[r2SCAN on HSE06 geometries] monoclinic HfO₂ (P2₁/c), As_O, charge +2, spin 1/2, on the O site with 3 Hf at a mean 2.08 Å, about C1 symmetry, nucleus: Hf with 6 O at 2.02 to 2.29 Å and 1 As at 2.83 Å, 2.83 Å from the atom with the most spin (remark: this charge is never the stable one; the isotropic part lacks core polarization): isotropic ¹⁷⁷Hf hyperfine coupling a = 61.8 MHz, axial ¹⁷⁷Hf hyperfine coupling b (A∥ = a + 2b) = 9.30 MHz
[DFT-r2SCAN] In2O3 (Ia-3) with Zr on 3.12% of the In sites (9.5×10²⁰ cm⁻³), periodic array of neutral dopants, site beside 6 O, at the undoped r2SCAN lattice, site symmetry 2, no spin-orbit coupling (remark: not checked against measurements; another form is close in energy, and other methods may prefer it): band velocity relative to the undoped band's (corrected for the array's band folding, at the Fermi surface) = 0.97, spectral weight kept by the unfolded band (at the Fermi surface) = 98 %, share of the band on Zr (at the Fermi surface) = 0.4 %, share of the band on the replaced atom before doping (at the Fermi surface) = 1.7 %
[DFT-HSE06] MgO, N_O–V_Mg, charge -2, spin 1/2, about C4v symmetry, nucleus: Mg with 5 O at 2.07 to 2.11 Å and 1 N at 2.10 Å, 2.1 Å from the atom with the most spin (remark: the isotropic part lacks core polarization): principal ²⁵Mg hyperfine value (smallest in size) = -14.6 MHz, principal ²⁵Mg hyperfine value (middle in size) = -14.6 MHz, principal ²⁵Mg hyperfine value (largest in size) = -23.0 MHz
[HSE06 on r2SCAN geometries] amorphous oxide with a metal composition of In:Ga:Zn = 10:1:1, O atom (bonded to 3 In; 2.78 Å from the defect) at an O vacancy holding one H (charge +1; as H on metal; the missing O was bonded to 3 In; nearest metals In at 2.1 Å, In at 2.2 Å, In at 2.3 Å, In at 3.5 Å and In at 3.8 Å) (remark: such values missed their lab check; a learned potential made the glass): quadrupole coupling C_Q of ¹⁷O = 5.55 MHz
[DD-PBE0 + transition-state theory with r2SCAN prefactors] O vacancy with two H inside, in amorphous InZnO (cation ratio In:Zn = 2:1), mean of the values at the individual sites (remark: a learned potential made the glass; not checked against measurements; in r2SCAN it would probably ionise first at some sites): log10 of the lowest-barrier hop's rate per second (charge 0, H moves among the metals, at 100 °C) = 1.0, log10 of the lowest-barrier hop's rate per second (charge 0, H moves among the metals, at 250 °C) = 4.4, log10 of the lowest-barrier hop's rate per second (charge 0, H moves among the metals, at 400 °C) = 6.4
[ωB97M-V//PBE0-D3(BJ)] gas-phase reaction AlMe(OH)2 → AlMe(OH) + OH (remark: not checked against measurements): bond dissociation enthalpy at 298 K = 545.3 kJ/mol, Gibbs energy of reaction at 298 K and 1 bar = 499 kJ/mol, Gibbs energy of reaction at 500 K and 1 bar = 468 kJ/mol, Gibbs energy of reaction at 700 K and 1 bar = 437 kJ/mol
[DFT-r2SCAN] amorphous oxide with a metal composition of In:Ga:Zn = 2:1:1, O atom (bonded to 1 In, 2 Ga and 1 Zn; 3.44 Å from the defect) at an O vacancy (charge +2; the missing O was bonded to 2 Ga and 1 Zn; nearest metals Zn at 2.0 Å, Ga at 2.2 Å, Ga at 2.3 Å, Ga at 2.5 Å and Ga at 3.3 Å) (remark: not checked against measurements; a learned potential made the glass; without the cell's charged background, about 0.2 eV higher per unit of positive charge; with the core hole its sign may differ): initial-state O 1s binding-energy shift (relative to its element's mean in the defect-free film) = 1.04 eV, initial-state O 1s binding-energy shift (relative to the same atom without the defect) = 0.30 eV
[PBE0-D3(BJ)//ωB97X-D3(BJ)] gas-phase dissociation Sn(OMe)3 → Sn(OMe)2 + OCH3 (remark: not checked against measurements): bond dissociation energy at 0 K = 1.13 eV
[LAK on r2SCAN geometries] amorphous InGaZnO4 of low density (4.75 g/cm³), O atom (bonded to 2 In and 1 Ga; 3.62 Å from the defect) at interstitial H (charge -1; as a hydroxyl; nearest metals Zn at 2.4 Å, In at 2.7 Å, In at 2.8 Å, Zn at 2.9 Å and In at 2.9 Å) (remark: such values missed their lab check; a learned potential made the glass; metals trap two of the electrons, and in HSE06 such forms are almost never as stable as charge +1; includes a lasting rearrangement of the glass): quadrupole coupling C_Q of ¹⁷O = 4.28 MHz
[optB88-vdW on rev-vdW-DF2 geometries] α-Al₂O₃(0001) hydroxylated to 15.3 bridge-bonded OH per nm², ordered monolayer of the silanetriol C2H8O3Si (O-H* + R-Si(OH)3 → O-Si(OH)2R* + H2O, R = ethyl) (remark: not checked against measurements; the silanes aren't cross-linked; a small difference, which magnifies errors): reaction energy per added molecule (on going from 3.41 to 5.11 per nm², negative if favourable) = 0.9 eV
[LC-ωPBE-D3(BJ)/SMD//B3LYP-D4] aqueous cleavage of the Si-O bond of Si(CH3)(OH)2-OSiH3 (a cluster model of a low-k organosilicate) by HO2⁻ (keeping its O-O bond), associative attack at 1 molar etchant, with 3 more water molecules included explicitly (remark: this method missed its lab check; the change with temperature is unreliable): log10 of the Eyring rate per bond in s⁻¹ (80 °C, 1 mol/L of etchant) = 2.8
[rev-vdW-DF2] subsurface interstitial O under the Si-terminated NiSi2(111) surface, the most weakly bound atom of an adsorbed layer of 5.9 O atoms/nm² (3 per cell), with the others left on the surface, most stable site 2.58 to 5.16 Å deep (remark: the layer reconstructs the surface, and other reconstructions may be lower): height of O above the clean surface's top atoms = -4.92 Å, distance from O to the nearest Si = 1.69 Å, distance from O to the nearest Ni = 1.95 Å, distance from O to the nearest other O of the layer = 6.93 Å, Bader charge of O = -1.58 e